Simulation summary

Compound & Symmetry & Case & Functional & Remark & Result \\
\hline
a-SiC:H (42 at.% H, Si40C44H60) & - & reaction Si-CH3 + HCl → Si-Cl + CH4 of one molecule with one Si-CH3 bond, at one 1.87 Å bond picked for a low transition state, with the attacked Si bonded to 1 H and 3 C, and the leaving C to 3 H and 1 Si at angles of 107°, 112° and 114° to the bond & transition-state theory on r²SCAN+rVV10 & not checked against measurements; the glass is a bond-switching model; may be several orders of magnitude too high; no tunnelling or back reaction & base-10 logarithm of the unimolecular rate constant in s⁻¹ for reaction of the pre-reactive complex at 25 °C -4.0; log₁₀ k_eff (effective rate per bond in s⁻¹, equilibrium with 1 bar gas, 25 °C) -10.6 \\
otherwise H-covered Si(111) & - & reaction CH3* + H* → CH4(g) (recombinative desorption) at two neighbouring top atoms (Ge-CH3 and Ge-H), 1.15 nm² cell & r²SCAN+rVV10 & - & ZPVE correction to the activation barrier -0.11 eV \\
a-Si3N4 with 4.3 NH2/nm² and 4.3 NH/nm² & - & HfCl4 adsorbed on a full inhibitor layer of acetylacetone (enol) (bound by Hacac + NH2* → C5H7O2* + NH3; 3.4 per nm²), less one molecule per cell,, 1.16 nm² surface unit cell & transition-state theory on HSE06-D3(BJ)//r²SCAN+rVV10 & not checked against measurements; one patch of a glass that a learned potential made; the slab has a lower form; with estimated vibrations & Arrhenius desorption activation energy of the intact molecule at 250 °C 1.53 eV; log10 of the rate coefficient for molecular desorption in s⁻¹ at 150 °C 0.5; log10 of the rate coefficient for molecular desorption in s⁻¹ at 250 °C 4.0; log10 of the rate coefficient for molecular desorption in s⁻¹ at 350 °C 6.4 \\
monoclinic ZrO2 & P21/c, No. 14 & point defect Ga_Zr & DD-RSH-CAM & this method missed its lab check & trap level Et − Ev (+/−) 1.95 eV; trap depth Ec − Et (+/−) 4.33 eV \\
amorphous SiO2 with 4.1 OH per 100 Å² of surface & - & reaction RuCpEt(CO)2 → Ru(C5H5)Et(CO)* + CO (RuCpEt(CO)2 = dicarbonyl(cyclopentadienyl)(ethyl)ruthenium) at a full inhibitor layer of (dimethylamino)trimethylsilane (bound by SiMe3(NMe2) + H* → SiC3H9* + C2H7N; 2.8 per nm²), less one molecule per cell,, in-plane cell area 1.45 nm², pressure of the gas 10 Pa & transition-state theory on ωB97M-V//r²SCAN+rVV10 & not checked against measurements; one patch of a glass that a learned potential made; the slab has a lower form; with estimated vibrations & log10 of the net turnover frequency in s⁻¹ at 150 °C, neglecting competing reactions -17.8; log10 of the net turnover frequency in s⁻¹ at 250 °C, neglecting competing reactions -14.6; log10 of the net turnover frequency in s⁻¹ at 350 °C, neglecting competing reactions -12.4 \\
gas-phase dissociative ionization e⁻ + PCl2(NEt2) → PCl2 + NEt2⁺ (rearranged) + 2 e⁻ & - & - & ωB97M-V//ωB97X-D3(BJ) & not checked against measurements & 0 K thermochemical threshold energy 8.21 eV \\
symmetric tilt grain boundary (113)[1-10] of C11b-type WSi2 & - & - & PBEsol + spin-orbit coupling + Landauer transport & the same calculation in r2SCAN missed its lab check on pure metals' clean boundaries; sensitive to the cell, as the crystal has few channels & specific resistance 18.4 fΩ m²; average reflection probability R 74.6 %; G/A (Landauer) 0.04049 ×10¹⁵ S/m² \\
non-crystalline In2O3 & - & O atom (bonded to 3 In; 3.21 Å from the defect) at interstitial H (charge -1; as a hydroxyl; nearest metals In at 2.6 Å, In at 2.7 Å, In at 3.0 Å, In at 3.2 Å and In at 3.2 Å) & LAK on r²SCAN geometries & such values missed their lab check; a learned potential made the glass; it may ionize in a larger cell; metals trap two of the electrons, and in HSE06 such forms are almost never as stable as charge +1; includes a lasting rearrangement of the glass & ¹⁷O C_Q -2.25 MHz \\